We ran HSE on Fr2LuAgBr6 (No. 225) ([110] axis strained uniaxially by +0.75%) and found that its calculated direct gap Eg,dir is 4.603 eV.
We ran r²SCAN on IrCuMg4 (No. 123) (at the lattice parameters of IrCuIn4) and found that its calculated band gap is 0.00 eV.
We ran r²SCAN on Ca2MgO3 (No. 71) and found that its calculated band gap is 4.76 eV.
When Mg2CdZnTe4 (No. 8) is calculated with r²SCAN, the minimum optical phonon frequency ω_min at the Γ point (imaginary modes negative) is 35.88 cm⁻¹, the average ε∞ is 6.119 and the mean long-wavelength refractive index is 2.474.
We ran GGA-PBEsol on Sn2Pt2S7Te (Cm) and found that its bulk modulus B is 43 GPa.
When LaCu4In (No. 216) is calculated with GGA-PBEsol, the average volume per atom is 16.2 Å^3/atom.
When MgBeZn2S4 (R3m) is calculated with PET-OMat-S (machine-learned potential), the bulk modulus B is 68 GPa.
We ran HISS on YAgSeS (No. 156) (superlattice, 3/3 stacking) and found that its calculated band gap is 3.07 eV.
We ran r²SCAN on ZnHfO3 (R3c) (+0.75% uniaxial strain along [1-100]) and found that its mean transverse strain ε_trans is -0.245 %.
When B2 IrAl (No. 221) ((110)-plane biaxial strain: +2.25%) is calculated with r²SCAN (remark: without LO-TO splitting), the highest optical phonon frequency at Γ is 304 cm⁻¹.
We ran rev-vdW-DF2 on Pt3Te4Se2 (No. 146) and found that its density of states within about 0.4 eV of the Fermi energy is 0.380 states/eV per atom, its enthalpy of mixing ΔH_mix from the P-3m1 end members PtSe2 and PtTe2 is 11.47 meV atom⁻¹, its G_VRH is 31.22 GPa, its polycrystalline Young's modulus (Hill) is 78.35 GPa, its highest zone-center phonon frequency of the computed cell is 182.8 cm⁻¹ and its VRH Poisson's ratio is 0.255.
We ran HSE on Zn2SeSF2 (No. 1) and found that its calculated band gap is 3.06 eV.
When InPO4 (No. 65) (shear strain of +1.8% between the [010] and [100] directions) is calculated with HSE, the calculated direct gap Eg,dir is 3.137 eV, the E_strain is 0.509 meV atom⁻¹ and the shear stress σs is 0.906 GPa.
We ran r²SCAN on Te2SeSO8 (Cm) (+3% biaxial strain in the (010) plane) (remark: without LO-TO splitting) and found that its highest optical phonon frequency at Γ is 964 cm⁻¹.
We ran DFT-LDA on B2 CaTe (1.5 GPa) (remark: doubtful: it includes the strain energy of another functional's geometry) and found that its relative enthalpy ΔH (vs. NiAs-type) is 239.7 meV atom⁻¹.
We ran PET-OMat-S (machine-learned potential) on WVC2 (No. 174) and found that its minimum optical phonon frequency ω_min at the Γ point (imaginary modes negative) is 172.6 cm⁻¹.
When In2Ga2S3Se (No. 156) is calculated with PBEsol+D3(BJ), the bulk modulus B is 39 GPa.
We ran r²SCAN on MgYCu2Ga2 (No. 164) (at the lattice parameters of MgYIr2Ga2) and found that its (ρλ)_c is 10.29 10⁻¹⁶ Ω m².
When LaPd2Au2Ag (No. 44) is calculated with HSE, the calculated band gap is 0.00 eV.
We ran r²SCAN on Lu2NiZnSi2 (No. 25) and found that its density of states within about 0.2 eV of the Fermi energy is 0.512 states/eV per atom, its polarization-averaged intraband plasma energy is 4.830 eV and its direction-averaged ρλ is 12.28 10⁻¹⁶ Ω m².
We ran GGA-PBEsol on Ti4IrAu (No. 123) and found that its bulk modulus B is 168 GPa.
When LaPt3Al2 (No. 191) is calculated with rMS-RPBEl, the E_f is -1.17 eV atom⁻¹.
When Mg3MnO4 (No. 221) is calculated with r2SCANh, the calculated band gap is 3.33 eV.
We ran GGA-PBEsol on In2Al2PSb3 (No. 25) (remark: doubtful: two programs disagree under PBEsol) and found that its average electron effective mass is 0.05 m_e.